First-principles data

| formula | space group | case | theory | remark | substitution energy E_sub [eV] |
|---|---|---|---|---|---|
| BaSbAs2 | No. 12 | lead-for-antimony substitution, substitution level 1/8 | DFT (r2SCAN) | - | 0.25 |
| ordered Ba0.5Sr0.5 | No. 194 | potassium-for-barium substitution, substitution level 1/18 | PET-MAD-S 1.6 (machine-learned potential) | - | 0.33 |
| CaCsHF2 | No. 123 | rubidium-for-cesium substitution, substitution level 1/8 | DFT-LDA | doubtful: it includes the strain energy of another functional's geometry | 0.21 |
| A15 Nb3Sn | Pm-3n | Mo substituting for Nb, 1 in 24 | rev-vdW-DF2 | doubtful: it includes the strain energy of another functional's geometry | 0.18 |
| ordered Sc0.125In0.5Ga0.375N | No. 8 | zinc-for-indium substitution (site 2 of 4), substitution level 1/8 | DFT (PBEsol) | - | 1.11 |
| Al5InAs4Sb2 | No. 156 | mercury-for-aluminum substitution (site 4 of 5), substitution level 1/20 | vdW-DF2 | - | 1.77 |
| WMoAl2N4 | P3m1 | B substituting for N (next to 4 Al), 1 in 16 | r²SCAN+SOC | - | 7.45 |
| LaYBi2 | R-3m | Ge substituting for Bi, 1 in 14 | r²SCAN+SOC | doubtful: it includes the strain energy of another functional's geometry | 0.70 |
| Al3In4P4As3 | No. 8 | antimony-for-phosphorus substitution (site 3 of 4), substitution level 1/12 | r²SCAN+rVV10 | - | 1.01 |
| InAuPd2 | No. 123 | nickel-for-gold substitution, substitution level 1/8 | DFT (PBEsol) | - | 0.69 |
| IrMgSrGe2 | No. 119 | silicon-for-germanium substitution, substitution level 1/10 | vdW-DF2 | doubtful: it includes the strain energy of another functional's geometry | -0.14 |
| SrCuGa2Al | I-4m2 | Ge substituting for Ga, 1 in 10 | PET-MAD-S 1.6 (machine-learned potential) | - | -0.19 |
| Al2Ti5C3 MAX phase | - | chromium-for-aluminum substitution, substitution level 1/8 | PET-OMat-S (machine-learned potential) | - | 1.99 |
| Al7Mg2Ba3 | No. 12 | lithium-for-magnesium substitution, substitution level 1/6 | DFT (r2SCAN) | doubtful | -0.09 |
| GaPd7As2Te2 | No. 139 | iodine-for-tellurium substitution, substitution level 1/4 | AM05 | doubtful: it includes the strain energy of another functional's geometry | 0.36 |
| LiZrPdIn | F-43m | Cd substituting for In, 1 in 8 | r²SCAN+rVV10+SOC | - | 1.22 |